monoclinic lead metaantimonate (C2/m), keeping the PbV2O6 lattice
functional: evGW0@r2SCAN
computed smallest direct gap: 2.729 eV

orthorhombic cadmium diarsenide (Pna2_1)
functional: r2SCAN
volume: 27.5 Å³/atom